Calculated properties

With rev-vdW-DF2, we obtain for the reaction AlH3(N(CH3)3)* → AlH2(N(CH3)3)* + H* on Mo(110) precovered with 2.9 (CH3)3CN per nm² (1.75 nm² cell) a dTS(Al-H), breaking bond of 2.10 Å, an abs(ν_imag) at the TS, rigid slab of 537 cm^-1, a net QTAIM charge on the adsorbate in the transition state of 0.00 e and a ZPE(TS) − ZPE(reactant state) of -0.07 eV. Calculations on the reaction AlH3(N(CH3)3)* → AlH2(N(CH3)3)* + H* on Al/Rh-terminated RhAl(110) precovered with 15.8 Al per nm² (1.01 nm² cell) with rev-vdW-DF2 (remark: the barrier may be too high, as the path starts above the reactants' lowest state; the surface itself rearranges) yield a dTS(Al-H), breaking bond of 2.86 Å, an abs(ν_imag) at the TS, rigid slab of 17 cm^-1 and a ZPE(TS) − ZPE(reactant state) of -0.04 eV.